Computed values

Formula & Symmetry & System & Theory & Remark & Net spin moment of the cell [μB] & Largest spin moment on one atom [μB] \\
\hline
trigonal AlAsGaSb & P3m1 & O substitutional on As (next to 4 Al), 25% O doping & HSEsol & doubtful & 0.121 & 0.016 \\